Simulation summary

compound	symmetry	functional	result	experimental value
Cd(OH)$_2$	#157	r2SCAN+D3	density ρ 4.89 g/cm³; ΔE vs. competing phases 40 meV per atom	Cd(OH)2 (phase not stated): density = 4.79 g/cm³ (288 K, listed as trigonal or amorphous)
Li$_4$NiFe$_3$O$_8$	#12	r2SCAN meta-GGA	density ρ 4.46 g/cm³; ΔE vs. competing phases 39 meV per atom; cohesive energy per atom 4.76 eV/atom	-
Ac2Te2ClF	P4/nmm	r2SCAN+rVV10	density ρ 7.52 g/cm³; ΔE vs. competing phases 32 meV per atom; cohesive energy per atom 5.26 eV/atom	-
Co2O3	P-1	r2SCAN+U	density ρ 5.99 g/cm³	Co2O3 (phase not stated): density = 5.18 g/cm³ (given as specific gravity)
Sr2TiVO6	P4/mmm	r2SCAN meta-GGA	density ρ 5.29 g/cm³; ΔE vs. competing phases 8 meV per atom; N(E$_F$) 0.18 per eV per atom	-
K$_2$AlH$_5$	#123	r2SCAN meta-GGA	density ρ 1.49 g/cm³; ΔE vs. competing phases -26 meV per atom; cohesive energy per atom 2.44 eV/atom	-
GeNi4Sm	Cmmm	DFT (PBE)	density ρ 8.78 g/cm³; ΔE vs. competing phases -34 meV per atom; N(E$_F$) 0.73 per eV per atom	-
Na$_2$Be$_5$As$_4$	#44	DFT (PBE)	density ρ 3.54 g/cm³; ΔE vs. competing phases 58 meV per atom; cohesive energy per atom 3.18 eV/atom; N(E$_F$) 0.05 per eV per atom	-
tetragonal Sr$_2$CaWO$_6$	-	r2SCAN meta-GGA	density ρ 5.94 g/cm³; ΔE vs. competing phases 17 meV per atom; cohesive energy per atom 6.11 eV/atom	-
MnAl$_2$O$_4$	#82	r2SCAN meta-GGA	density ρ 3.28 g/cm³; ΔE vs. competing phases 115 meV per atom; cohesive energy per atom 5.93 eV/atom	MnAl2O4 (spinel, Fd-3m): density = 4.04 g/cm³ (X-ray density)
Fe2(PO4)Cl	Fddd	r2SCAN+U	density ρ 3.74 g/cm³	-
Cs$_3$CuF$_5$	#15	r2SCAN meta-GGA	density ρ 4.55 g/cm³; ΔE vs. competing phases 93 meV per atom; cohesive energy per atom 3.67 eV/atom	-